Computed values

LAK ΔSCF on r²SCAN geometries predicts that a Ga atom (neighbours O at 1.79, 1.84, 1.87 and 1.92 Å; nearest metal Ga at 3.16 Å; 2.33 Å from the defect) at interstitial H (charge +1; as a hydroxyl; nearest metals Ga at 2.3 Å, In at 2.7 Å, In at 2.8 Å, Ga at 2.8 Å and In at 3.0 Å) in non-crystalline InGaZnO4 (remark: not checked against measurements; a learned potential made the glass; without the cell's charged background, about 0.2 eV higher per unit of positive charge) has a ΔE_B(Ga 2p) with respect to the pristine-film Ga average of 0.32 eV.